MVS run on MgVO3 (No. 63), Nb_V center, on 1 of 8 sublattice sites finished: M_tot per cell = 8.014 μ_B, max. atomic spin moment m_s = 1.079 μ_B
HSE run on K2WCl4Br2 (No. 87), Cu_i[0] center, 36-site supercell (remark: doubtful) finished: spin polarisation of the electronic states near the Fermi level = 13.82 %, M_tot per cell = 0.813 μ_B